DFT results

crystal  space group  system  theory  result
SrNiF₄  Cmc2₁, orthorhombic  -  r2SCAN+U  net magnetization 0.00 μB/atom
LaYZn2Si2  I-4m2  no spin  DFT (r2SCAN)  mean atomic volume 21.0 Å³/atom
TlLu₂CuS₄  Cmcm, orthorhombic  -  r2SCAN+rVV10  mass density 7.18 g/cm3; energy above the convex hull of competing phases -4 meV per atom; cohesive energy 5.13 eV atom⁻¹
ThCoGeH₂  P-6m2, hexagonal  -  r2SCAN+rVV10  energy above the convex hull of competing phases 62 meV per atom; density of states at the Fermi energy 0.59 per eV per atom
Rb₂Pd₃Se₄  Fmmm, orthorhombic  -  DFT (r2SCAN)  formation enthalpy -0.83 eV atom⁻¹
V₃Al  I4/m, tetragonal  -  DFT (r2SCAN)  mass density 5.24 g/cm3; cohesive energy 4.65 eV atom⁻¹
MnFePd3  I41/amd  -  DFT (r2SCAN)  maximum local moment m_max 4.05 Bohr magnetons; saturation magnetisation μ_0M_s 0.00 T; magnitude of the spin polarization at the Fermi level 0.0 %; energy by which FM order is favored over the best competing order -91.6 meV per magnetic atom
LaCl  R-3m, rhombohedral  -  DFT (r2SCAN)  formation enthalpy -1.79 eV atom⁻¹
Sr₂Ga₂B₂O₅(BO₃)₂  C2, monoclinic  -  DFT (r2SCAN)  formation enthalpy -2.59 eV atom⁻¹
Ba₂TeCl₃  P1, triclinic  -  hybrid DFT (HSE06)  calculated band gap 2.32 eV
Ni₅Al₃  Cmmm, orthorhombic  -  DFT (r2SCAN)  B0 188 GPa
SrGdMo₂O₆  P2₁, monoclinic  -  r2SCAN+U  mass density 6.92 g/cm3; energy above the convex hull of competing phases 19 meV per atom